Calculated properties

bare β-Si3N4 (0001) surface, surface N atom (bonded to 3 Si, and to Al of the adsorbate; 1.5 Å below the adsorbate-free surface's top heavy atom) beside the adsorbed product of the step AlMe2(OiPr) → AlMe(OiPr)* + Me*, surface concentration Γ = 0.67 nm⁻²
functional: r²SCAN+rVV10
remark: the surface is metastable, as it has a lower form; the product may have lower forms
smallest bond length d(N–Si): 1.74 Å
longest N-Si bond distance: 1.78 Å
N(surface)-Al(adsorbate) bond distance: 2.30 Å

gaseous MoOCl4, name: tetrachlorooxomolybdenum
functional: binary-encounter-Bethe (BEB) theory on G0W0 levels//ωB97X-D3(BJ)
remark: not checked against measurements
100 eV total electron ionisation (EI) cross-section: 18.6 Å²
200 eV total electron ionisation (EI) cross-section: 14.7 Å²
500 eV total electron ionisation (EI) cross-section: 8.57 Å²
1000 eV total electron ionisation (EI) cross-section: 5.18 Å²

wurtzite gallium(III) nitride, (Cd_{Ga}–Mn_{Ga}) defect complex, charge 0, spin 3/2, about Cs symmetry, nucleus: Ga with 4 N at 1.93 to 1.96 Å, 3.21 Å from the atom with the most spin, mean of 2 alike
functional: DD-PBE0 on HSE06 geometries
⁶⁹Ga nuclear quadrupole coupling eQV_zz/h: 14.0 MHz
atomic spin population (Voronoi partitioning): 0.012 electrons

TiCl4 adsorbed on bare Ag(111), coverage 0.87 per nm², intact
functional: r²SCAN+rVV10
deformation energy of the surface: 0.02 eV
adsorbate distortion energy: 0.22 eV
interaction energy between the distorted adsorbate and distorted surface: -1.13 eV
nonlocal vdW term of the adsorption energy: -0.48 eV
zero-point energy change upon adsorption (ΔZPE): -0.01 eV
highest harmonic ν̃ of the adsorbate: 474 cm⁻¹

amorphous InGaZnO4, reaction Zn-O + H2 → Zn-H + H-O of one molecule with one Zn-O bond, at one 2.05 Å bond picked for a low transition state, with the attacked Zn bonded to 4 O, and the leaving O to 2 Ga and 2 Zn at angles of 99°, 113° and 126° to the bond
functional: transition-state theory on r²SCAN+rVV10
remark: not checked against measurements; a learned potential made the glass; other bonds change too; may be several orders of magnitude too high; the search is unsure in glasses with a metal; reducing the cations instead may be far more favourable; no tunnelling or back reaction
log10 rate coefficient (s⁻¹, molecule already at the bond, 25 °C): -2.9
log₁₀ of the pseudo-first-order rate constant per bond in s⁻¹, in equilibrium with gas at 1 bar and 25 °C: -7.8

aqueous cleavage of the Si-N bond of Si(OPO(OH)2)(OH)2-NHSiH3 (a cluster model of nitride in phosphoric acid) by HF with HCl, 3 more waters included explicitly, 1 mol dm⁻³ etchant with its components already associated, proceeds associatively
functional: PBE0-D3(BJ)/SMD//B3LYP-D4
remark: this method missed its lab check
G_rel of the reactant complex (RC) at 25 °C, with the infinitely separated reactants set to zero: -26.5 kJ/mol
G(TS1) − G(separated reactants) for Si–F bond formation with H transfer at 25 °C: -11.1 kJ/mol
Gibbs free energy change for forming the intermediate adduct from the separated reactants at 25 °C: -59.3 kJ/mol
Gibbs energy of the Si–N cleavage transition state (TS2) at 25 °C measured from the reactants at infinite separation: -37.0 kJ/mol
Gibbs energy ΔG of the post-reactive complex relative to the reactants at infinite separation (25 °C): -89.3 kJ/mol

monoclinic zirconium dioxide in #14, Tc_{Zr} center, spin magnetic moments of 2 and 1 μB in charge states -1 and -2, respectively
functional: DFT-r2SCAN
remark: the spin is unsure; the host also self-traps holes; such values missed their lab check
full width at half maximum of the emission band at 0 K for hole capture at charge -2: 0.48 eV

amorphous mixed oxide of indium, gallium and zinc in the atomic proportions 5:1:6, O atom (bonded to 2 In and 1 Zn at 1.97 to 2.06 Å), quenched, defect-free, sample ID 7
functional: r²SCAN with semicore states
remark: such values missed their lab check; a learned potential made the glass
nuclear quadrupole coupling constant C_Q of ¹⁷O: 6.30 MHz

the aqueous cleavage of the Si-N bond of Si(OH)3-N(CH3)SiH3 (a cluster model of SiCN) by OH⁻, 3 further explicit waters, etchant at 1 mol/L, associative path
functional: ωB97M-V/SMD//B3LYP-D4
remark: this method missed its lab check
Gibbs energy ΔG of the post-reactive complex relative to the reactants at infinite separation (25 °C): -44.4 kJ/mol

gallium(III) arsenide (GaAs) in #216, ordered alloy with tin at a site fraction x = 1/8 on the gallium sublattice, charge-neutral Ga7SnAs8 cell with F-43m symmetry, under [111] uniaxial tensile stress, remaining stresses zero
functional: RPBE
remark: not checked against measurements; earlier instabilities weren't tested
ideal tensile strength σ_ideal at the first Cauchy stress maximum: 8.13 GPa
ε_eng at peak tensile stress: 15 %
change in ideal tensile strength relative to the pure host: -15.1 %

WSe2 monolayer on a polar single-layer CuBiP2Se6 substrate, 2×2/1×1 stack, matching strain applied to the polar layer, its polarization P switched away → toward WSe2
functional: optB86b-vdW
remark: not checked against measurements
electrostatic potential step change, top minus bottom vacuum: 0.645 V
change in the site-averaged electrostatic potential difference (WSe2 minus polar layer): 0.342 V

low quartz (silicon dioxide), (Ga_{Si}–Cu_{i}) defect complex, charge 0, atom: O with 1 Si at 1.61 Å, 1 Ga at 1.87 Å and 1 Cu at 2.01 Å, 1.9 Å from the defect
functional: r²SCAN ΔSCF
remark: such values missed their lab check
O 1s core-level binding energy shift from the defect-free crystal: -0.74 eV
initial-state component of the oxygen 1s XPS chemical shift, referenced to the defect-free host: -0.10 eV
final-state contribution to the O 1s core-level shift relative to the perfect crystal: -0.64 eV

hexagonal La2O3 in P-3m1, Ge on La's site next to Si on La's site, charge -1, spin 1/2, about C1 symmetry, nucleus: Ge with 2 O at 1.91 to 1.95 Å, part of the defect and with the most spin
functional: DD-PBE0 on HSE06 geometries
remark: this charge is never the stable one
C_Q(⁷³Ge): -49.4 MHz
atomic spin population (Voronoi partitioning): 0.513 electrons

hydroxylated m-HfO2(-111) (terminal OH: 2.3 per nm², bridging OH: 2.3 per nm²), ordered monolayer of the silanetriol C8H20O3Si (O-H* + R-Si(OH)3 → O-Si(OH)2R* + H2O, R = octyl), 4.58 molecules/nm², 2 per cell
functional: BEEF-vdW on rev-vdW-DF2 geometries
remark: this kind of calculation missed its lab check; such changes were mostly too negative; the silanes aren't cross-linked
ΔWF upon coating (vacuum-level offset, band bending not included): -0.96 eV

Al2O3 on InGaZnO4 (both amorphous), added Cu atom (bonded to 4 O at 1.91 to 2.02 Å; 2.1 Å into the amorphous InGaZnO4 from the interface) at Cu on Ga's site with added H (charge 0; spin moment 1 μB; 1.5 Å into the amorphous InGaZnO4 from the interface) in a stack
functional: DFT-HSE06
remark: one small model of the interface; includes a wider rearrangement of the stack
ground-state Cu partial charge from intrinsic atomic orbitals: 1.30 e

the second transition state in the aqueous cleavage of the Si-O bond of SiF3-OSiH3 (a cluster model of SiO2) by H3PO4, 2 further explicit waters, etchant at 1 mol/L, associative path; at this point: Si-O forms
functional: B3LYP-D4/C-PCM
length of the Si–O bond to the leaving group: 1.681 Å
abs(ν_imag): 79 cm⁻¹
forming Si–O bond distance: 2.963 Å
∠(forming bond, bond to LG): 72 °